First-principles data

the decomposition of surface-bound MoOCl4 to surface-bound MoOCl3 and Cl on Mo(321) with 10.8 coadsorbed O atoms per nm² (lateral cell area: 1.11 nm²) was studied in harmonic transition-state theory on optB88-vdW//rev-vdW-DF2 (remark: the same calculation in rev-vdW-DF2 missed its lab check on clean surfaces' barriers; the layer rearranges into a higher form than its reference, and a lower one may exist; it may split as it lands; the barrier may be too high, as the path starts above the reactants' lowest state; may be too fast, as any rise to the separated fragments isn't counted), where its log10(k_f/s⁻¹) at 200 °C equals 3.4, its log10(k_f/s⁻¹) at 300 °C equals 5.1 and its log10(k_f/s⁻¹) at 400 °C equals 6.2.
Within harmonic transition-state theory on r2SCAN+rVV10//rev-vdW-DF2, the reaction dmpd* + O* → CH3C(CH)CHC(CH2)CH3* + OH* on Ru(10-15) (dmpd: 2,4-dimethylpentadienyl) (remark: the same calculation in rev-vdW-DF2 missed its lab check on barriers) is found to have a log10 of the site-normalized forward rate constant in s⁻¹ at unit coverages, 200 °C of -6.8, a log10 of the site-normalized forward rate constant in s⁻¹ at unit coverages, 300 °C of -3.3, a log10 of the site-normalized forward rate constant in s⁻¹ at unit coverages, 400 °C of -0.7 and a log10 k_b (s⁻¹ per site, unit coverages) at 300 °C of 1.9.